β-Si₃N₄(0001) functionalized with NH₂ at 6.0/nm² and NH at 6.0/nm², band of the umbrella of CH3 bonded to N (2 modes per cell) at the reacting site after the step N-H* + Mo(NtBu)2(NMe2)2 → N-Mo(NtBu)2(NMe2)* + HNMe2, 1.5 nm² cell by DFT-PBEsol (remark: not checked against measurements; the product may have lower forms) => absolute IR intensity A per cell (E-field perpendicular to the surface) 0.1 km/mol
α-cristobalite SiO₂(101) with a single-silanol density of 4.9 nm⁻², band of the O-H stretch of weakly hydrogen-bonded OH bonded to Si (the higher in wavenumber of 2 such; 2 modes per cell) at the reacting site before the step O-H* + BCl3 → O-BCl2* + HCl, 1.6 nm² cell by r2SCAN+rVV10 (remark: not checked against measurements) => absolute IR intensity A per cell (E-field perpendicular to the surface) 8.9 km/mol
AlN(101̄0) slab with a single H adsorbed on every top-layer N and a single NH₂ on every top-layer Al, band of the antisymmetric Al-N stretch of NH bonded to three Al (one mode per cell) at the reacting site after the step N-H* + Hf(NEtMe)4 → N-Hf(NEtMe)3* + HNEtMe, 0.9 nm² cell by r2SCAN+rVV10 (remark: not checked against measurements; noisy force constants; the product may have lower forms) => absolute IR intensity A per cell (E-field perpendicular to the surface) 4.9 km/mol
HfO₂(1̄11) (monoclinic, hydroxylated, terminal OH 2.3/nm², bridging OH 2.3/nm²), band of the Mo-O stretch of OH bonded to Hf and Mo (one mode per cell) at the reacting site after the step O-MoF5* + H2O → O-MoF4(OH)* + HF (earlier: MoF6 binds at O-H and loses F as HF), 1.3 nm² cell by DFT-PBEsol (remark: not checked against measurements; other bonds also changed, which the equation doesn't show; the product may have lower forms; rough, from few k-points) => sum of the two in-plane components of the infrared intensity per cell 110 km/mol
otherwise H-terminated Si(111), band of the Si-Si stretch of SiH3 bonded to Si (mixed with the Si-Si stretch of SiH2 bonded to two Si; motion of the slab's own bonds; one mode per cell) at the reacting site after the step Si2H6(g) → Si2H5* + H* (at two neighbouring top atoms (bare Si and bare Si)), 1.2 nm² cell by rev-vdW-DF2 (remark: not checked against measurements; the product may have lower forms; less sure, as it couples to atoms that were held) => absolute IR intensity A per cell (E-field perpendicular to the surface) 0.5 km/mol
amorphous InGaZnO₄ surface model (OH coverage = 6.9 nm⁻²), band of the symmetric C-H stretch of CH3 bonded to C (3 modes per cell) at the reacting site before the step O-H* + O-SiH2(NHtBu)* → (O)2SiH2* + tBuNH2 (earlier: SiH2(NHtBu)2 binds at O-H and loses NHtBu as tBuNH2), 1.2 nm² cell by DFT-PBEsol (remark: not checked against measurements; one small patch, and a learned potential made the glass) => absolute IR intensity A per cell (E-field perpendicular to the surface) 8.4 km/mol
clean InP(110) slab, band of the antisymmetric deformation of CH3 bonded to Si (mixed with the antisymmetric deformation of CH3 bonded to N; 7 modes per cell) at the reacting site after the step SiMe3(NMe2) → SiMe3* + NMe2*, 1.5 nm² cell by DFT-PBEsol (remark: not checked against measurements; the product may have lower forms; rough, from few k-points) => sum of the two in-plane components of the infrared intensity per cell 100 km/mol
Ru(0001) (clean), band of the bend of CH bonded to two C and Ru (mixed with the C-C stretch of CH bonded to two C and Ru; the highest in wavenumber of 7 such; 2 modes per cell) at the reacting site after the step RuCp2 → Ru(C5H5)* + C5H5*, 1.0 nm² cell by r2SCAN+rVV10 (remark: not checked against measurements; the product may have lower forms) => absolute IR intensity A per cell (E-field perpendicular to the surface) 0.0 km/mol
clean Si₀.₅Ge₀.₅(001)-2×1 slab, band of the symmetric Si-H stretch of SiH2 bonded to two Si (one mode per cell) at the reacting site after the step Si2H6(g) → Si2H5* + H* (at the two atoms of one dimer (bare Si and bare Si)), 2.5 nm² cell by DFT-PBEsol (remark: not checked against measurements; the product may have lower forms) => absolute IR intensity A per cell (E-field perpendicular to the surface) 17 km/mol
clean Si₀.₂₅Ge₀.₇₅(001)-2×1 slab, band of the Si-P stretch of PH2 bonded to Si (mixed with the motion of the slab's own bonds; one mode per cell) at the reacting site after the step PH3(g) → PH2* + H* (at the two atoms of one dimer (bare Si and bare Si)), 2.5 nm² cell by rev-vdW-DF2 (remark: not checked against measurements; the product may have lower forms) => absolute IR intensity A per cell (E-field perpendicular to the surface) 2.3 km/mol
bare MgO(100), band of the rock of CH3 bonded to N (the 3rd highest in wavenumber of 3 such; 2 modes per cell) at the reacting site after the step SiMe3(NMe2) → SiMe3* + NMe2*, 1.4 nm² cell by HSE06-D3(BJ) (remark: not checked against measurements; the product may have lower forms) => absolute IR intensity A per cell (E-field perpendicular to the surface) 0.0 km/mol
OH/H-terminated Ge(100)-(2×1) (one of each per dimer, all OH on the same side of the dimer row), band of the antisymmetric deformation of CH3 bonded to Si (6 modes per cell) at the reacting site after the step O-H* + SiMe3(NMe2) → O-SiMe3* + HNMe2, 1.3 nm² cell by r2SCAN+rVV10 (remark: not checked against measurements; the product may have lower forms) => absolute IR intensity A per cell (E-field perpendicular to the surface) 6.0 km/mol